When a free-standing (100) film of 6 cation layers cut from body-centred tetragonal (P42/mnm) GaN (5.5 × 5.5 × 3.2 Å cell setting, 2×1 lateral supercell, uptake of 4 H2O per 35 Å² of each surface) is calculated with one-shot HSE06 on r2SCAN+rVV10 orbitals and geometries (remark: not checked against measurements), the energy relative to the bulk wurtzite (P63mc) phase and free H2O at 0 K is -98.3 meV per cation and the energy of the crystal that it was cut from relative to the bulk wurtzite (P63mc) phase is 104.0 meV per cation.